Calculated properties

## T-phase (P4mm) KNbO3 (001) layer between two grounded Fe (001) contacts, 17 cation planes thick, ending in NbO2, bcc Fe strained to fit the film, abrupt single-domain model, at the interface that the polarization points toward
r2SCAN+rVV10 results
remark: not checked against measurements
surface density of contacts between the film's O and the electrode's Fe: 12.7 per nm²
shortest distance from a film oxygen atom to an electrode iron atom: 1.95 angstrom
mean interfacial bond length between film O and electrode Fe: 1.95 angstrom
surface density of contacts between the film's Nb and the electrode's Fe: 31.7 per nm²
shortest distance from a film niobium atom to an electrode iron atom: 2.75 angstrom
mean interfacial bond length between film Nb and electrode Fe: 2.86 angstrom